Calculated properties

AgGd2Zn (P4/mmm) (+2% biaxial strain in the (001) plane, other dimensions held) was studied in HSE06, where its electronic density of states near the Fermi level (within about 0.2 eV) equals 0.598 states/eV per atom, its spin polarisation near the Fermi level equals 18.76 %, its highest spin moment of any atom equals 7.354 μB, its E(ε) − E(0) equals 7.851 meV atom⁻¹ and its average in-plane stress (tensile positive) equals 2.430 GPa. Within r2SCAN, Zr4Co4AlGa (C2/m) is found to have a cell volume per atom of 15.7 Å3/atom. Nb3Se8Zr (R-3m) was studied in rev-vdW-DF2, where its electronic density of states near the Fermi level (within about 0.4 eV) equals 0.530 states/eV per atom. As2B6N3Sb (Cm) was studied in PET-MAD-S 1.6 (machine-learned potential), where its cell volume per atom equals 10.1 Å3/atom. Ag2FeSc6 (Amm2) was studied in MACE-MPA-0 (machine-learned potential) (remark: doubtful), where its E_form equals -0.15 eV/atom. Li8O16Se3Te (P2) was studied in r2SCAN, where its median photon energy of the optical transitions equals 10.03 eV. Within MVS, Ag2CoCuSn4 (P3m1) is found to have an electronic density of states near the Fermi level (within about 0.2 eV) of 0.386 states/eV per atom. Within BEEF-vdW, NiF2 (Pa-3) (on the lattice of PdF2) is found to have a net magnetic moment μ of 0.67 Bohr magnetons per atom. Within r2SCAN, C3In4 (R-3m) (+4.5% uniaxial strain along [11-20]) is found to have an electronic density of states near the Fermi level (within about 0.2 eV) of 0.036 states/eV per atom, an E(ε) − E(0) of 15.67 meV atom⁻¹ and a longitudinal stress in uniaxial tension (+) or compression (−) of 6.466 GPa. Within HSE03, CoPdV6 (Pm-3) is found to have an electronic density of states near the Fermi level (within about 0.2 eV) of 0.919 states/eV per atom. Within PET-OMat-S (machine-learned potential), Ir2O8TiW (Cmm2) is found to have a frequency of the lowest Γ-point optical mode (negative values denote imaginary frequencies) of 143.9 cm^-1. Within HSE12s, GaNTi3 (Cmcm) is found to have a calculated E_gap of 0.00 eV. Within LDA, As2C2F12N2Te4 (P2_1/c) (at 2 GPa) is found to have an electron effective mass m* of 1.33 mₑ. Hf2Se6Te (P-31m) was studied in GW (G0W0 from HSE06), where its calculated E_gap equals 2.11 eV. CaYCu2Ga4 (Amm2) was studied in r2SCAN, where its electronic density of states near the Fermi level (within about 0.2 eV) equals 0.272 states/eV per atom. PtZr3S6Se2 (R-3m) (+1.6% uniaxial strain along [0001]) was studied in HSE06, where its calculated E_gap equals 1.11 eV.